Simulation summary

We ran HSE06 on r2SCAN geometries on an In atom (bonded to 5 O and 1 H; to 5 O without the defect; 2.12 Å from the defect) at interstitial H (charge -1; as H on metal; nearest metals In at 1.8 Å, In at 2.1 Å, In at 3.1 Å, Ga at 3.3 Å and Ga at 3.3 Å) in amorphous In-Ga oxide (In:Ga = 1:1) (remark: such values missed their lab check, which had only other elements; a learned potential made the glass; usually not the lowest form at this charge; includes a lasting rearrangement of the glass) and found that its ¹¹⁵In NMR quadrupolar coupling parameter C_Q is -260 MHz.

When gaseous MnMe(CO)4 (name: tetracarbonyl(methyl)manganese) is calculated with binary-encounter-Bethe (BEB) theory on G0W0 levels//ωB97X-D3(BJ) (remark: not checked against measurements), the total ionisation cross section σ_ion for 70 eV electrons is 18.9 Å², the total ionisation cross section σ_ion for 100 eV electrons is 19.3 Å², the total ionisation cross section σ_ion for 200 eV electrons is 16.5 Å², the total ionisation cross section σ_ion for 500 eV electrons is 10.4 Å² and the total ionisation cross section σ_ion for 1000 eV electrons is 6.49 Å².

We ran r2SCAN on a Zn atom (bonded to 3 O and 1 H; to 3 O without the defect; 1.73 Å from the defect) at interstitial H (charge -1; as H on metal; nearest metals Zn at 1.7 Å, Zn at 1.7 Å, Ga at 2.5 Å, Ga at 3.1 Å and Ga at 3.3 Å) in amorphous Ga-Zn oxide (Ga:Zn = 2:1) (remark: such values missed their lab check; a learned potential made the glass; usually not the lowest form at this charge; includes a lasting rearrangement of the glass) and found that its ⁶⁷Zn C_Q is 20.8 MHz and its asymmetry parameter η of the electric field gradient tensor is 0.50.

We ran r2SCAN+rVV10 on an O atom (in CO; bonded to C, and to 2 W of the surface) of reacted COS (split into CO (on W) and S (on W)) on uncovered (110) face of tungsten (coverage 0.88 × 10¹⁴ cm⁻²) (remark: other products may be lower) and found that its length of the O–C bond is 1.28 Å, its minimum O–W bond distance to the substrate is 2.28 Å, its longest adsorbate–surface O–W bond is 2.36 Å and its z coordinate relative to the highest non-hydrogen atom of the slab without adsorbate is 1.9 Å.

We ran ωB97X-D3(BJ) on gaseous CoCp(CO)(py)⁻ (doublet, anion of: carbonyl(cyclopentadienyl)(pyridine)cobalt) and found that its spin population (Hirshfeld) of coordinated CO is -0.15 and its Hirshfeld-partitioned spin population on coordinated pyridine is -0.84.

We ran harmonic transition-state theory on r2SCAN+rVV10//rev-vdW-DF2 on the surface reaction HCOOH* → HCO* + OH* on the (0001) facet of Ru precovered with 1.3 1,3-CHD nm⁻² (1.59 nm² cell, chd: 1,3-cyclohexadiene) (remark: the same calculation in rev-vdW-DF2 missed its lab check on clean surfaces' barriers; an adsorbed state may be short-lived; the search may have missed a lower arrangement of the layer) and found that its log10 of the backward rate constant in site⁻¹ s⁻¹ at 300 °C and unit coverages is 4.4.

We ran r2SCAN ΔSCF on HSE06 geometries on a Si atom (bonded to 2 O at 1.66 Å, 1 C at 1.89 Å and 1 Si at 2.50 Å; 1.4 Å from the defect's centre; 1.2 Å into the amorphous SiO2 from the interface at the C face (000-1) of 4H-SiC) at an O vacancy (charge 0; 1.7 Å into the amorphous SiO2 from the interface at the C face (000-1) of 4H-SiC) in a stack of SiO2 on the {0001} faces of 4H-SiC (structural model 3) (remark: atoms' shifts narrowly missed their lab check; one small model of the interface; the frozen core made Si's shifts 12% too large in test molecules) and found that its Si 2p binding energy shift with respect to the same atom without the defect is -0.66 eV.

We ran r2SCAN+rVV10 on the reaction SiH4(g) → SiH3* + H* (dissociative adsorption; SiH3 goes to the Sb atom and H to the In atom) at two bonded surface atoms (bare In and bare Sb) on clean (110) surface of InSb (surface supercell of 1.80 nm²) (remark: this method missed its lab check on barriers) and found that its activation barrier from the adsorbed state is 1.30 eV, its energy of the transition state above the separated reactants is 1.00 eV, its barrier for the reverse reaction is 0.32 eV and its overall barrier height, largest energy difference between any state and a later, higher one is 1.30 eV.

We ran optB88-vdW//rev-vdW-DF2 on the reaction TaH(NH2)Cp2* → TaHCp2* + NH2* on N-terminated ε-TaN(10-11) (remark: the same calculation in rev-vdW-DF2 missed its lab check; an adsorbate's ring lies on the surface, and has nearly left its metal) and found that its activation energy from the adsorbed reactant is 0.91 eV.

We ran binary-encounter-Bethe (BEB) theory on G0W0 levels//ωB97X-D3(BJ) on gaseous ZrI2 (name: zirconium diiodide) (remark: not checked against measurements) and found that its rate coefficient for ionization by electron impact (Maxwell–Boltzmann distribution, k_BT_e = 2 eV) is 1.4e-15 m³/s, its rate coefficient for ionization by electron impact (Maxwell–Boltzmann distribution, k_BT_e = 3 eV) is 8.7e-15 m³/s, its rate coefficient for ionization by electron impact (Maxwell–Boltzmann distribution, k_BT_e = 5 eV) is 4.3e-14 m³/s and its rate coefficient for ionization by electron impact (Maxwell–Boltzmann distribution, k_BT_e = 10 eV) is 1.7e-13 m³/s.

We ran LAK on r2SCAN geometries on a Zn atom (bonded to 3 O; to 4 O without the defect; 3.25 Å from the defect) at interstitial H (charge -1; as a hydroxyl; nearest metals In at 2.2 Å, In at 2.5 Å, Zn at 2.5 Å, In at 2.9 Å and Zn at 3.2 Å) in amorphous ternary oxide containing indium and zinc in a mole ratio of 2 to 1 (remark: such values missed their lab check; a learned potential made the glass; it may ionize in a larger cell; metals trap two of the electrons, and in HSE06 such forms are almost never as stable as charge +1) and found that its ⁶⁷Zn C_Q is 49.9 MHz.

When an O atom (bonded to 1 Ga and 3 Zn at 1.88 to 2.06 Å) in amorphous ternary oxide containing gallium and zinc in a mole ratio of 1 to 2 (no defects, quench #6) is calculated with r2SCAN with semicore states (remark: such values missed their lab check; a learned potential made the glass), the ¹⁷O C_Q is -2.03 MHz.

When an O atom (bonded to 2 In and 2 Zn; 3.70 Å from the defect) at an O vacancy (charge 0; the missing O was bonded to 2 In and 1 Zn; nearest metals In at 2.0 Å, In at 2.1 Å, Zn at 2.6 Å, Zn at 2.8 Å and Zn at 3.4 Å) in amorphous ternary oxide containing indium and zinc in a mole ratio of 1 to 3 is calculated with r2SCAN (remark: such values missed their lab check; a learned potential made the glass; it may ionize in a larger cell), the ¹⁷O C_Q is 1.55 MHz and the asymmetry parameter η of the electric field gradient tensor is 0.39.

We ran PBEsol on HSE06 geometries on the magnesium-nitrogen pair (Mg_C–N_C) in diamond (carbon) (charge +1, spin 1, about C3v symmetry, nucleus: C with 3 C at 1.48 to 1.49 Å and 1 Mg at 1.87 Å, with the most spin, mean of 3 alike) and found that its ¹³C Fermi contact term a is 17.0 MHz, its ¹³C anisotropic hyperfine parameter b (A∥ = a + 2b) is 21.3 MHz and its N↑ − N↓ in the atom's Voronoi cell is 0.347 electrons.

When thermal ALD of NiSi on Ni/Si-terminated NiSi(010) (axes b < a < c) from Ni(tmeda)Cl2, then SiH4, then H2 (doses: 10 Pa for 2 s then 100 Pa for 10 s then 100 Pa for 10 s, with 5 s purges, tmeda: tetramethylethylenediamine) is calculated with a mean-field microkinetic model on optB88-vdW//rev-vdW-DF2 (worse than guessing on published processes) (remark: this model missed its lab check; growth from the precursor alone may be false; the model has no sink for the precursor's carbon, so any that stays limits growth; some by-products' volatility is assumed; saturation is unsure, as dense layers rebuild the surface; self-limited growth, off the film's composition; the amount may depend on the film's assumed reach), the net Ni loading per cycle at T = 100 °C is 20 atoms/nm², the net Si loading per cycle at T = 100 °C is 41 atoms/nm², the net Ni loading per cycle at T = 200 °C is 17 atoms/nm², the net Si loading per cycle at T = 200 °C is 34 atoms/nm², the net Ni loading per cycle at T = 300 °C is 25 atoms/nm² and the net Si loading per cycle at T = 300 °C is 49 atoms/nm².

We ran LDA on h-BN-like ZnS with 8.33% Cd substitution on the cation sublattice, layers constrained to be planar (fully relaxed, single Zn44Cd4S48 SQS) (remark: the same calculation in HSE06 missed its lab check) and found that its calculated energy band gap (counting any defect levels) is 1.1 eV.

We ran rev-vdW-DF2 on Ga substituting for one Si atom at a depth of 3.4 Å in Si/Ti-terminated TiSi(210) (lattice constants b < c < a) (remark: this method missed its lab check on pure metals) and found that its substitutional incorporation energy (Ga source: gaseous GaH3 minus 3/2 H2, Si sink: crystalline Si) is -0.82 eV and its segregation energy relative to the equivalent site 5.0 Å below the surface (negative if this site is favored) is 0.07 eV.

When grain boundary diffusion of Al along the Σ7 (321)[-111] symmetric tilt boundary in fcc Rh is calculated with PBEsol (remark: the same calculation in r2SCAN missed its lab check), the segregation energy referenced to the solute's lowest-energy site in bulk Rh (negative values favor segregation) is -0.19 eV.

We ran r2SCAN with semicore states on an O atom (bonded to 3 In at 2.07 to 2.20 Å) in In2O3 (amorphous) (no defects, quench #7) (remark: such values missed their lab check; a learned potential made the glass) and found that its ¹⁷O C_Q is 3.74 MHz.

When ruthenium at the titanium position (Ru_Ti) in rutile titanium dioxide (μ_tot(q = +1) = 3 μB, μ_tot(q = 0) = 2 μB, q = +1 in a metastable atomic configuration) is calculated with DD-r2SCAN (remark: depends on the cell's size; such values missed their lab check), the E(q = +1, Req of q = 0) − E(q = +1, Req of q = +1) is 0.83 eV, the S (q = +1, from the q = 0 geometry) is 17, the effective phonon energy ħΩ in charge state +1, along the +1/0 configuration coordinate is 40 meV, the E(q = 0, Req of q = +1) − E(q = 0, Req of q = 0) is 0.84 eV, the S (q = 0, from the q = +1 geometry) is 18 and the effective phonon energy ħΩ in charge state 0, along the +1/0 configuration coordinate is 39 meV.

We ran PBEsol on Lu2Au2In (#127) (remark: not checked against measurements; the phonons aren't converged; the lattice has imaginary phonons at 295 K in one or more functionals) and found that its resistivity–mean free path product for transport along a, constant-λ approximation is 26.1 ×10⁻¹⁶ Ω m², its ρλ along the c axis at constant λ is 8.92 ×10⁻¹⁶ Ω m² and its ρλ averaged over directions at constant λ is 15.9 ×10⁻¹⁶ Ω m².

We ran PBE0-D3(BJ)//ωB97X-D3(BJ) on the encounter complex for gas-phase conversion of Al(CH3)2Cl and TiCl4 into Al(CH3)Cl2 and Ti(CH3)Cl3 by ligand exchange (singlet spin state) (remark: not checked against measurements) and found that its H(298 K) − ΣH(free reactants, 298 K) is -52.4 kJ mol⁻¹.

We ran rev-vdW-DF2 on hexamethyldisilazane on bare titanium (0001) (non-dissociative adsorption, θ = 0.84 nm⁻²) (remark: the program warned about an electronic state; at best metastable, as a reacted form is lower in r2SCAN+rVV10) and found that its shortest bond from adsorbate N to surface Ti is 2.28 Å.

When the gas-phase dissociation BMe2(NC4H8) → BMe(NC4H8) + CH3 (ligand: pyrrolidino) is calculated with B2GP-PLYP-D3(BJ)//ωB97X-D3(BJ) (remark: not checked against measurements), the 0 K bond dissociation energy is 4.31 eV.